hybrid DFT (HSE06) run on alpha-GeTe (R3m), interstitial Pt finished: nearest-neighbour Pt–Ge distance, charge state 0 = 2.43 Å